Simulation summary

revM06 run on Ra2Mg4Se3S3 in C2 (remark: doubtful: it includes the strain energy of another functional's geometry) finished: mixing energy relative to RaMg₂S₃ and RaMg₂Se₃ in the Immm structure = 0.993 meV/atom